Ni2Y5As in Fmmm, neutral native arsenic interstitial (As(i)), 32-atom cell by r²SCAN -> maximum host-atom displacement Δr_max 3.860 angstrom
Al2CoTa in P4/mmm, (110)-oriented surface, 12.0 Å film by v2-sregTM -> DOS within ~0.2 eV of EF 0.387 states/eV per atom, spin polarisation near the Fermi level 13.89 %, highest spin moment of any atom 1.069 Bohr magnetons
SnIn2Ni6Sb in P-6m2, (11-20)-oriented surface, 8.3 Å film by r²SCAN -> surface formation energy 1.21 J m⁻²
Ir5Rh in Amm2, (110) surface, 6.9 Å film by HSE06 -> computed E_gap 0.00 eV
Ba2Pd6BAs in R-3m, P substituting for B, 1 in 4 by TM -> DOS within ~0.4 eV of EF 0.519 states/eV per atom
GaAl2Pt3Zr3 in Amm2 by PET-OMAD-S (machine-learned potential) -> θD^el 283.8 K
In7AlCu4Fe2 in C2 by PET-OMat-S (machine-learned potential) -> enthalpy of formation 0.10 eV per atom
MoSi2-type Ti2Pd in I4/mmm, Y substituting for Pd, 1 in 9 by r²SCAN -> lattice parameter a 3.165 angstrom, cell length c 9.782 angstrom, mean distance between the dopant and its 8 nearest neighbours 2.857 angstrom, lattice volume change on a per-atom basis 2.510 %
V3Te2 in I4/mmm, neutral Te vacancy, 25-atom cell by HSE06+D3(BJ) -> DOS within ~0.4 eV of EF 0.528 states/eV per atom
Ni7Mn in Fm-3m, substitutional titanium on the manganese site (TiMn), 1 in 4 by optPBE-vdW (remark: doubtful) -> net spin magnetic moment per cell 24.39 Bohr magnetons
TaCs2OCl5 in I4mm, neutral native cesium interstitial (Cs(i)), 36-atom cell by r²SCAN -> maximum host-atom displacement Δr_max 1.669 angstrom
Cu2RuY8 in C2/m, (100)-oriented surface, 8.1 Å film by PBEsol -> surface formation energy 1.28 J m⁻²
AgNaF2 in R-3m by HISS+SOC -> computed E_gap 4.36 eV
SnZn3Ca4 in R-3m, (10-10)-oriented surface, 6.0 Å film by HSE06 (remark: doubtful: it includes the strain energy of another functional's geometry) -> surface formation energy 0.72 J m⁻²
ScNa3F6 in P21/c, substitutional selenium on the fluorine site (SeF) (site 1 of 3), 1 in 24 by PBE0-1/3 -> computed ε(lowest unoccupied) − ε(highest occupied) 3.537 eV, net spin magnetic moment per cell 1 Bohr magnetons, highest spin moment of any atom 0.644 Bohr magnetons
RuRh2Pd in P4/mmm, (110) surface, 3.8 Å film by PBEsol+DMFT -> computed E_gap 0.00 eV
Zn3Mg2S4O in C2 by PBEsol -> average high-frequency dielectric constant 5.236, polarization-averaged long-wavelength refractive index 2.288
BiTlNaRb in R3m, (11-20)-oriented surface, 10.6 Å film by TM -> computed E_gap 0.61 eV
Ga2Zn3Mg3 in Cmcm, (110)-oriented surface, 7.7 Å film by r²SCAN -> DOS within ~0.2 eV of EF 0.358 states/eV per atom
Zn3S2Se in Cmc21 by HSE06 -> computed widest band gap in the vicinity of the Fermi level 3.056 eV, computed ε(lowest unoccupied) − ε(highest occupied) 3.056 eV
AlCaSi in I41md, (100)-oriented surface, 4.2 Å film by LDA (remark: doubtful: it includes the strain energy of another functional's geometry) -> surface formation energy 1.02 J m⁻²
SnGa2Mn2 in P-3m1 by r²SCAN -> enthalpy of formation 0.01 eV per atom
Ga2CuPt4La in R-3m, substitutional zinc on the gallium site (ZnGa), 1 in 8 by r²SCAN -> substitution energy 0.51 eV
Al2Ga2Rh3 in R-3m, (0001)-oriented surface, 6.7 Å film by WC (remark: doubtful: it includes the strain energy of another functional's geometry) -> surface formation energy 1.31 J m⁻²
AlIn4Mg3Ba2 in P-4m2 by HSE06 -> DOS within ~0.4 eV of EF 0.373 states/eV per atom
Zn3Mg2S3Te2 in R3m, (11-20)-oriented surface, 8.2 Å film by MS1 -> computed min. direct gap 2.557 eV
Ga3P2As in P3m1, Al substituting for Ga (site 2 of 6), 1 in 24 by PBEsol+D3(BJ) -> computed widest band gap in the vicinity of the Fermi level 0.877 eV, computed ε(lowest unoccupied) − ε(highest occupied) 0.877 eV
Zr4NbGa3 in I4/mcm by MACE-MPA-0 (machine-learned potential) -> elastic tensor component C44 35.12 GPa, ν (Hill average) 0.292, isotropic aggregate VP 4.918 km s⁻¹, transverse elastic wave velocity in the polycrystal 2.665 km s⁻¹, θD^el 330.6 K
Sn3Ge2Se10 in C2/m, freestanding sheet, 1 layer by HSE06+D3(BJ) -> computed E_gap 0.93 eV
AuRb3I2 in I4/mmm, (100)-oriented surface, 7.6 Å film by HSE06 -> ionisation energy 4.85 eV
rock salt TmAs by BEEF-vdW -> DOS within ~0.2 eV of EF 3.193 states/eV per atom, mean Fermi speed 1.228 10⁵ m/s, spin polarisation near the Fermi level -82.78 %, highest spin moment of any atom 1.496 Bohr magnetons
Al2Mo3W3 in Pmm2, substitutional silicon on the aluminum site (SiAl) (site 1 of 2), 1 in 8 by PBEsol -> DOS within ~0.4 eV of EF 0.427 states/eV per atom